LAK on r2SCAN geometries run on amorphous InGaZnO4 (cooled at 3 K/ps), O atom (neighbours Ga at 1.81 Å (which has 4 O), Ga at 1.91 Å (6 O), In at 2.23 Å (6 O); H at 2.10 Å; 2.1 Å from the defect) at interstitial H (charge 0; as H on metal; nearest metals Zn at 1.7 Å, Ga at 2.2 Å, Ga at 2.7 Å, In at 2.9 Å and Zn at 3.2 Å) (remark: a learned potential made the glass; this form is never the stable one in HSE06) finished: contact hyperfine parameter for O-17 = -45.2 MHz, ¹⁷O hyperfine tensor eigenvalue closest to zero = -22.7 MHz, principal ¹⁷O hyperfine coupling constant of intermediate magnitude = -23.3 MHz, ¹⁷O HFC tensor principal value of greatest magnitude = -89.7 MHz